| Formula | Space group | Case | Theory | Bulk modulus B [GPa] |
|---|---|---|---|---|
| ordered Ga0.5Al0.5Sb | P3m1 | - | WC | 53 |
| Zr3MoN4 | Cmmm | - | PET-OMat-S (machine-learned potential) | 253 |
| ordered Sn0.875Si0.125 | P-43m | - | PET-OMAD-S (machine-learned potential) | 44 |
| AgCdN | P-6m2 | - | SevenNet-l3i5 (machine-learned potential) | 75 |
| PbAu2O4 | I41/a | - | MACE-MPA-0 (machine-learned potential) | 66 |
| CaHgI3 | R3c | - | PET-MAD-S 1.6 (machine-learned potential) | 21 |
| AlGa2P3 | P3m1 | - | PBEsol | 85 |
| VW2N3 | R32 | - | SevenNet-l3i5 (machine-learned potential) | 330 |
| TlPbI3 | Pm-3m | lattice parameters set to CsPbI3 values | revPBE | 11 |
| Y2PtZn | P4/mmm | - | SevenNet-l3i5 (machine-learned potential) | 83 |
| B2 CdAg | - | lattice parameters set to MgAg values | PBE | 94 |
| Ga3ScO6 | R3 | - | GFN1-xTB (tight binding) | 127 |
| TiAgAl | P3m1 | - | PBEsol | 113 |
| Sc3YN | Pm-3m | - | LDA | 91 |
| Na6Cl5Br | Cmmm | - | PBE | 23 |
| ordered Sn0.625Si0.375 | P-43m | - | PET-OMat-S (machine-learned potential) | 46 |